Compound  Case  Method  Shortest Cl_ads–Pd_surf bond distance [Å]
atomic Cl adsorbed on bare Pd(111)  coverage 0.95 per nm²  r2SCAN+rVV10  2.42